Task: estimate the PBEsol result for AgCuGa (P3m1, trigonal).
Answer: lowest optical-branch frequency at the BZ center (negative for an imaginary mode) 70.80 1/cm, phonon-limited in-plane resistivity ρ_ab at 300 K 8.312 μΩ cm, ρ_ph(300 K) along c 9.099 μΩ cm, dimensionless electron–phonon coupling λ_el-ph 0.510 and electronic MFP λ_e (T = 300 K) 9.992 nm